First-principles data

r2SCAN+rVV10 gives an m-HfO2 (011) slab in vacuum (P21/c, 8 cation layers) (with 1 HF taken up on each face per 37 Å² cell) (remark: not checked against measurements) an in-plane surface stress τ in the direction of the 5.09 Å cell vector (positive in tension) of -1.80 N/m, a tension-positive surface stress at right angles to the cell's 5.09 Å side of 1.86 N/m and a shear surface stress abs(f12) (axis 1 along the 5.09 Å lattice vector) of 0.14 N/m.